compound, space group, system, experimental value, theory, remark, calculated E_g [eV]
(010)-oriented Sr6SeTe5 surface, C2/m, 13.9-Å-thick slab, -, HSE12s, -, 2.23
SrZrO3 (strontium zirconate), Pnma, -, -, rSCAN, -, 4.24
Cd2HgO3, R-3m, "(11-20) surface, 3.4 Å film", -, HSE06, -, 2.56
Sr6RhSb2, -, "(10-10)-oriented slab, approximately 8 Å thick, indexed in the ordered unit cell, with Na on the outermost Sr sites", -, HISS+SOC, -, 0.00
PdPt3O2Cl4, C2/m, -, -, HSE06, -, 2.20
YFe4As2, P42/mnm, -, -, HISS, -, 0.00
(11-20)-oriented Pt2AgB surface, R3m, 9.1-Å-thick slab, -, HSE06, -, 0.00
Hf3Au2CuAl3, P-62m, -, -, HISS, -, 0.00
Y2CF2, -, "(11-20)-oriented slab, approximately 7 Å thick, indexed in the ordered unit cell, with Sc on the outermost Y sites", -, optB88-vdW, -, 1.71
NbMo6, R-3, "(10-10) surface, 6.8 Å film", -, r²SCAN+SOC, -, 0.00
(001)-oriented Ti2NbSn surface, Cmcm, 9.4-Å-thick slab, -, PBEsol, -, 0.00
SrTiSn2O6, P4mm, -, -, DD-r²SCANH, -, 2.77
(110)-oriented La2YCu3O6 surface, C2/m, 10.8-Å-thick slab, -, LDA, -, 2.31
(11-20)-oriented BaAu3Si surface, R3m, 6.8-Å-thick slab, -, HSE06, -, 0.00
Sc8C2O, C2/m, "(110) surface, 16.8 Å film", -, HSEsol, -, 0.00
Ca2Pd2Cu, Immm, -, -, WC, -, 0.00
Sr2CrN3, P-1, "(001) surface, 12.1 Å film", -, HISS, -, 2.79
(101)-oriented Zr2N surface, I41/amd, 8.1-Å-thick slab, -, WC, -, 0.00
Pb3S2Br2, -, "(001)-oriented slab, approximately 8 Å thick, indexed in the ordered unit cell, with Cl on the outermost Br sites", -, HSE06, -, 2.44
LiCeCu2P2, P-3m1, -, -, HSE06, -, 0.00
Zr2NbIn, P4/mmm, -, -, HSE12s+SOC, -, 0.00
Nb2WMo2S10, Cm, "sheet, 1 layer", -, rVV10, -, 0.00
(100)-oriented CdC4N2H4Cl2 surface, C2/m, 17.3-Å-thick slab, -, LDA, -, 2.20
HfTe2 (hafnium ditelluride), R-3m, "two-dimensional (2D) nanosheet, 2-layer stack", -, HSE12, doubtful, 0.25
Cs2KI3, -, "(11-20)-oriented slab, ~10 Å thick ({110} of the parent cubic lattice)", -, SG4, -, 3.68
(101)-oriented bct tin surface, I4/mmm, 15.4-Å-thick slab, "bulk Sn (α, Fd-3m): band gap = 0.0 eV (300 K)", HSE06, -, 0.00
(100)-oriented FePd2Ni5 surface, I4/mmm, 3.6-Å-thick slab, -, HSE12s, -, 0.00
Y3Ni2Zn, P4/mmm, "(101) surface, 9.7 Å film", -, HSE06, -, 0.00
Ir3Rh2Cu2, Imm2, -, -, HSE12, -, 0.00
(010)-oriented Ti2V2C3 surface, C2/m, 6.0-Å-thick slab, -, r²SCAN, -, 0.00
(001)-oriented TaPd3 surface, P21/m, 9.0-Å-thick slab, -, HISS, -, 0.00
Mn5Ge, -, "(100)-oriented slab, about 7 Å thick, with copper in place of the outermost manganese", -, HSE12s, -, 0.00